Calculated properties

When RhBiS$_2$ [R$\bar{3}$m, no. 166] is calculated with OFR2, the density of electronic states g(E) within roughly 0.4 eV on either side of the Fermi level is 0.243 states/eV per atom. When Ti$_8$Al$_3$ [C2/m, no. 12] is calculated with HISS, the density of electronic states g(E) within roughly 0.4 eV on either side of the Fermi level is 0.575 states/eV per atom.